Simulation summary

According to r2SCAN+rVV10, GeMoS4Ti (space group P1) has a formation energy of -1.00 eV per atom.

At the r2SCAN meta-GGA level, AlNaTe2 (space group C2/c) shows a formation energy of -0.83 eV per atom.

At the r2SCAN meta-GGA level, Be2O4Si (space group I-4) shows a formation energy of -2.90 eV per atom. In the lab, Be2O4Si (phenacite, R-3) shows a formation enthalpy of -2143 kJ/mol (298 K).

At the r2SCAN meta-GGA level, BCr6 (space group R-3m) shows a formation energy of 0.15 eV per atom.

At the r2SCAN meta-GGA level, Bi2O3 (space group P212121) shows a formation energy of -1.20 eV per atom. When Bi2O3 (P21/c) is measured, the formation enthalpy is -138 kcal/mol (298 K).

At the r2SCAN meta-GGA level, Y2Ge (space group P-3m1) shows a formation energy of -0.52 eV per atom.

According to r2SCAN+rVV10, Al2BiO5 (space group Pnma) (ISPIN = 1) has a formation energy of -2.50 eV per atom.

At the r2SCAN+rVV10 level, SrMo6Se5S (space group Pm) shows a formation energy of -0.82 eV per atom.

According to r2SCAN meta-GGA, BaIn2O6Ru (space group R3) has a formation energy of -1.88 eV per atom.

According to r2SCAN meta-GGA, Cr2SnGe (space group P-3m1) has a formation energy of 0.05 eV per atom.

According to r2SCAN+rVV10, InNi3P5 (space group Pm) has a formation energy of -0.38 eV per atom.

At the r2SCAN meta-GGA level, Ca2CuSe3 (space group P4/nmm) shows a formation energy of -1.53 eV per atom.

At the r2SCAN meta-GGA level, TaSi (space group Pnma) shows a formation energy of -0.26 eV per atom.

At the r2SCAN meta-GGA level, Cu5O4Y (space group P2/c) shows a formation energy of -1.30 eV per atom.

According to r2SCAN+U+rVV10, BiMo2O7 (space group P21/m) has a formation energy of -1.81 eV per atom.

At the r2SCAN meta-GGA level, Fe4Si5V2 (space group Ibam) shows a formation energy of -0.37 eV per atom.